First-principles data

Compound; Space group; Case; Theory; Remark; Result
Rb3Cl2Br; #187; -; PBE+D3; doubtful; hole mass (harmonic mean over directions) 2.734 m_e
Hf2ZrGe2O10; #160; -; r2SCAN meta-GGA; -; hole mass (harmonic mean over directions) 1.070 m_e
Ba3HfTiO7; #107; -; r2SCAN meta-GGA; doubtful; hole mass (harmonic mean over directions) 5.455 m_e
Hf2Zr3O10; #166; at 5 GPa; GGA-PBE; -; hole mass (harmonic mean over directions) 0.726 m_e
BaPbHf2O6; #25; -; RPBE; doubtful; hole mass (harmonic mean over directions) 1.614 m_e
cubic CaZrO3; #221; -; revPBE; doubtful; hole mass (harmonic mean over directions) 1.336 m_e
Cs2Mg2SbBi; #99; -; PBE+D3(BJ); -; hole mass (harmonic mean over directions) 0.448 m_e
AlIn2GaO6; #146; -; vdW-DF-cx; -; hole mass (harmonic mean over directions) 1.678 m_e
Mg2SnSiO6; #146; +3% biaxial strain in the (0001) plane; PBEsol+D3(BJ); doubtful; hole mass (harmonic mean over directions) 2.418 m_e
CsAsBr4; #65; -; r2SCAN meta-GGA; doubtful; hole mass (harmonic mean over directions) 1.534 m_e
BaPbZr2O6; #25; -3.6% uniaxial strain along [100], other dimensions held; DFT-LDA; doubtful; hole mass (harmonic mean over directions) 1.401 m_e
Mo2SSe3; #164; -1.5% biaxial strain in the (0001) plane; DFT-LDA; -; "hole mass (harmonic mean over directions) 1.046 m_e; energy relative to the unstrained cell 6.842 meV/atom; mean in-plane stress, positive in tension -3.929 GPa"
GaAlSe3; #8; -; GGA-PBEsol; -; hole mass (harmonic mean over directions) 0.761 m_e
BaCaZr2O6; #123; -; GGA-PBEsol; doubtful; hole mass (harmonic mean over directions) 1.255 m_e
Ga2SeS; #187; -1.2% biaxial strain in the (0001) plane; rev-vdW-DF2; -; "hole mass (harmonic mean over directions) 0.324 m_e; energy relative to the unstrained cell 2.798 meV/atom; mean in-plane stress, positive in tension -1.503 GPa"
Zn5Se2Te3; #160; -; GGA-PBE; -; hole mass (harmonic mean over directions) 0.187 m_e
Cd2Zn3S4Se; #160; -; WC; -; hole mass (harmonic mean over directions) 0.322 m_e
Ga3LuO6; #146; -; GGA-PBEsol; -; hole mass (harmonic mean over directions) 2.447 m_e
Al2PAs; P3m1; -4.5% biaxial strain in the (11-20) plane, other dimensions held; PBE+D3; -; "hole mass (harmonic mean over directions) 0.398 m_e; energy relative to the unstrained cell 55.66 meV/atom; mean in-plane stress, positive in tension -9.764 GPa"
cubic AlF3; -; -1% biaxial strain in the (001) plane; WC; doubtful; hole mass (harmonic mean over directions) 2.241 m_e
GeC4Si3; #156; at 10 GPa; revPBE; -; hole mass (harmonic mean over directions) 0.635 m_e
Ge3N4; #220; +1.5% biaxial strain in the (111) plane; GGA-PBEsol; -; "hole mass (harmonic mean over directions) 1.418 m_e; energy relative to the unstrained cell 6.575 meV/atom; mean in-plane stress, positive in tension 6.351 GPa"
spherocobaltite (CoCO3); -; -; LDA+U; doubtful; hole mass (harmonic mean over directions) 3.772 m_e
Ta3SbO10; #25; -; GGA-PBE; -; hole mass (harmonic mean over directions) 1.958 m_e
alpha-Zn3V2O8; -; +2.4% biaxial strain in the (100) plane; r2SCAN meta-GGA; doubtful; hole mass (harmonic mean over directions) 1.536 m_e
TiSO5; #62; +1.6% biaxial strain in the (001) plane; r2SCAN meta-GGA; doubtful; hole mass (harmonic mean over directions) 1.682 m_e
Sc2InGaO6; #8; -1.2% biaxial strain in the (001) plane; GGA-PBEsol; -; "hole mass (harmonic mean over directions) 2.150 m_e; energy relative to the unstrained cell 2.703 meV/atom; mean in-plane stress, positive in tension -2.824 GPa"
GeSi5C6; P3m1; -3% uniaxial strain along [11-20]; GGA-PBEsol; -; "hole mass (harmonic mean over directions) 0.572 m_e; energy relative to the unstrained cell 14.35 meV/atom; uniaxial stress, positive in tension -14.56 GPa"
Sc5InN6; #164; -; WC; doubtful: the gap is so narrow that the bands may be inverted; hole mass (harmonic mean over directions) 0.378 m_e
Ca2OF2; #65; at 3 GPa; GLLB-SC; doubtful; hole mass (harmonic mean over directions) 3.401 m_e
GeSi4C5; #119; +2.4% uniaxial strain along [110]; GGA-PBEsol; doubtful; hole mass (harmonic mean over directions) 0.458 m_e
MgCdZn8Se10; #156; +3% biaxial strain in the (10-10) plane, other dimensions held; GGA-PBEsol; -; "hole mass (harmonic mean over directions) 0.389 m_e; energy relative to the unstrained cell 16.93 meV/atom; mean in-plane stress, positive in tension 3.768 GPa"